Calculated properties

formula	case	theory	result
gaseous BiH2(iPr)	-	PBE0-D3(BJ)	dipole moment 1.06 D; energy of the highest occupied molecular orbital -6.77 eV; calculated E_LUMO − E_HOMO 6.21 eV; zero point energy 276.7 kJ mol⁻¹; standard-state entropy at 298 K 354 J/(mol K); harmonic frequency of the strongest IR band 1813 cm^-1
gaseous MoMe6	name: hexamethylmolybdenum	ωB97M-V without VV10//ωB97X-D3(BJ)	dipole moment 1.15 D
gaseous SiCl2(CH2CH2CH3)(OSiH2OSiH2Cl)	-	ωB97X-D3(BJ)	dipole moment 0.80 D
Ni–Au pair (neutral atoms, isolated)	lowest electronic state found, positive when Au carries the partial positive charge	scalar-relativistic r2SCAN	dipole moment at a separation of 0.8 Å 2.43 D; dipole moment at a separation of 0.9 Å 2.69 D; dipole moment at a separation of 1 Å 2.77 D; dipole moment at a separation of 1.1 Å 2.34 D; dipole moment at a separation of 1.2 Å 1.57 D; dipole moment at a separation of 1.3 Å 0.72 D
gaseous SiH3	-	ωB97X-D3(BJ)	dipole moment 0.01 D
gaseous P(NCO)3	name: tris(isocyanato)phosphine	ωB97M-V without VV10//ωB97X-D3(BJ)	dipole moment 0.65 D
Ti–Ba pair (neutral atoms, isolated)	lowest electronic state found, positive when Ba carries the partial positive charge	scalar-relativistic r2SCAN	dipole moment at a separation of 0.3 Å 2.00 D; dipole moment at a separation of 0.35 Å -0.47 D; dipole moment at a separation of 0.4 Å 1.33 D; dipole moment at a separation of 0.45 Å -1.29 D; dipole moment at a separation of 0.5 Å -1.26 D; dipole moment at a separation of 0.6 Å -1.48 D
gaseous Ti(SiCl3)Cl3	-	PBE0-D3(BJ)	dipole moment 1.59 D; energy of the highest occupied molecular orbital -8.20 eV; calculated E_LUMO − E_HOMO 4.45 eV; zero point energy 27.4 kJ mol⁻¹; standard-state entropy at 298 K 472 J/(mol K); harmonic frequency of the strongest IR band 580 cm^-1
gaseous Ni(CH2CHCH2)(NH2NH)	-	ωB97X-D3(BJ)	dipole moment 2.89 D
gaseous WEtCl5	-	PBE0-D3(BJ)	dipole moment 2.14 D; energy of the highest occupied molecular orbital -8.21 eV; calculated E_LUMO − E_HOMO 3.61 eV; zero point energy 187.2 kJ mol⁻¹; standard-state entropy at 298 K 479 J/(mol K); harmonic frequency of the strongest IR band 383 cm^-1
Xe–Lu pair (neutral atoms, isolated)	lowest electronic state found, positive when Lu carries the partial positive charge	scalar-relativistic r2SCAN	dipole moment at a separation of 1.5 Å 0.81 D; dipole moment at a separation of 1.6 Å 0.58 D; dipole moment at a separation of 1.8 Å -0.55 D; dipole moment at a separation of 2 Å -2.06 D; dipole moment at a separation of 2.2 Å -2.93 D; dipole moment at a separation of 2.4 Å -3.10 D
Sc–Co pair (neutral atoms, isolated)	lowest electronic state found, positive when Co carries the partial positive charge	scalar-relativistic r2SCAN	dipole moment at a separation of 0.5 Å -4.46 D; dipole moment at a separation of 0.6 Å 2.47 D; dipole moment at a separation of 0.7 Å -1.03 D; dipole moment at a separation of 0.8 Å -2.46 D; dipole moment at a separation of 0.9 Å -3.18 D; dipole moment at a separation of 1 Å -3.50 D
gaseous RuO2(OSi(OH)3)2	-	ωB97X-D3(BJ)	dipole moment 1.35 D
gaseous Sn(nPr)Cl3	-	PBE0-D3(BJ)	dipole moment 4.06 D; energy of the highest occupied molecular orbital -8.64 eV; calculated E_LUMO − E_HOMO 6.70 eV; zero point energy 255.9 kJ mol⁻¹; standard-state entropy at 298 K 448 J/(mol K); harmonic frequency of the strongest IR band 379 cm^-1
gaseous SnMe3(SiCl3)	name: trimethyl(trichlorosilyl)tin	ωB97M-V without VV10//ωB97X-D3(BJ)	dipole moment 2.96 D
gaseous RhCp(CO)(py)	py: pyridine	PBE0-D3(BJ)	dipole moment 5.04 D; energy of the highest occupied molecular orbital -4.77 eV; calculated E_LUMO − E_HOMO 3.17 eV; zero point energy 481.9 kJ mol⁻¹; standard-state entropy at 298 K 476 J/(mol K); harmonic frequency of the strongest IR band 2041 cm^-1